formula, symmetry, theory, result
La₈RuRh₂Ir, "P2/m, no. 10", r2SCAN meta-GGA, d_NN(La–Ru) 2.83 angstrom; d_NN(La–Rh) 2.86 angstrom; d_NN(La–Ir) 2.87 angstrom
Ba8PtZn2, C2/m, r2SCAN+rVV10, minimum Zn–Zn interatomic distance 2.78 angstrom; d_NN(Ba–Pt) 3.06 angstrom; d_NN(Ba–Zn) 3.35 angstrom
Sr₃Cu₃Ga, "C2/m, no. 12", r2SCAN meta-GGA, d_NN(Cu–Ga) 2.46 angstrom; minimum Cu–Cu interatomic distance 2.49 angstrom; d_NN(Sr–Cu) 3.02 angstrom
MnHfF₆, "C2/m, no. 12", r2SCAN+U+rVV10, d_NN(Hf–F) 2.00 angstrom; d_NN(Mn–F) 2.06 angstrom
U3Np2PuN6, C2/m, r2SCAN meta-GGA, d_NN(U–N) 2.39 angstrom; d_NN(Np–N) 2.49 angstrom; d_NN(Pu–N) 2.52 angstrom
Ba7Ca2, P-62m, r2SCAN meta-GGA, d_NN(Ba–Ca) 4.15 angstrom; minimum Ba–Ba interatomic distance 4.32 angstrom
Sc₂Te₃ (scandium sesquitelluride), "Fdd2, no. 43", r2SCAN+rVV10, d_NN(Sc–Te) 2.89 angstrom
C₇H₉ClN₄O₂, "P-1, no. 2", r2SCAN+rVV10, d_NN(C–H) 1.09 angstrom; d_NN(O–N) 1.23 angstrom; d_NN(C–N) 1.30 angstrom; minimum C–C interatomic distance 1.40 angstrom; d_NN(C–Cl) 1.73 angstrom
V₃Ru₃Rh₂, "Pmmm, no. 47", r2SCAN meta-GGA, d_NN(V–Ru) 2.58 angstrom; minimum Ru–Ru interatomic distance 2.63 angstrom; d_NN(V–Rh) 2.63 angstrom
Sc₆NiSb₂, "P-62m, no. 189", r2SCAN meta-GGA, d_NN(Sc–Ni) 2.65 angstrom; d_NN(Sc–Sb) 3.01 angstrom
La₆AgTe₈, "R-3, no. 148", r2SCAN+rVV10, d_NN(Ag–Te) 3.10 angstrom; d_NN(La–Te) 3.20 angstrom
Gd2Ru3Ge5, Ibam, r2SCAN meta-GGA, d_NN(Ru–Ge) 2.42 angstrom; d_NN(Gd–Ge) 2.98 angstrom